Calculated properties

crystal  case  functional  remark  result
a-SiO2 with 4.1 Si-CH3 groups/nm²  etch step (*O)3Si(CH3) + HF(g) + NH3(g) → (*O)3SiF + CH4(g) + NH3(g) (HF replacing CH3, with NH3 as the proton's relay), at the silicon atom originally bound to oxygen at 1.61, 1.64 and 1.66 Å and to carbon at 1.84 Å, with the 1.84 Å bond being cleaved, 1.45 nm² slab model  HSE06-D3(BJ)//r2SCAN+rVV10  one patch of a glass that a learned potential made; one site of one small amorphous model; the saddle covers only a later part of the step  calculated thin-slab band gap including surface states at the transition state 5.37 eV
Si(110), with one H on each top Si atom  etch step (*Si)(*SiH)SiF2 + HF(g) + NH3(g) → (*SiH)SiF3 + *SiH + NH3(g) (HF breaking the Si-Si back bond, with NH3 as the proton's relay; once the site has reacted with 1 HF), 1.25 nm² cell  r2SCAN+rVV10  its k-points omit Γ, so the gap may be too wide  calculated band gap of the thin slab before the reaction step, including surface states 2.05 eV; calculated Eg (thin slab with surface states, after the step, any gaseous product desorbed) 2.12 eV
β-Si3N4(0001) with 6.0 NH2 and 6.0 NH per nm²  etch step (*N)2(*NH)SiBr + H2O(g) → (*N)2SiBr(OH)···*NH2 (H2O adding across the Si-N back bond (to *NH)), 1.50 nm² cell  HSE06-D3(BJ)//r2SCAN+rVV10  -  calculated band gap of the thin slab before the reaction step, including surface states 4.42 eV; E_HOMO − E_vac of the slab before reaction -5.16 eV; slab LUMO energy vs. vacuum before the reaction step -0.74 eV; calculated thin-slab band gap including surface states at the transition state 4.36 eV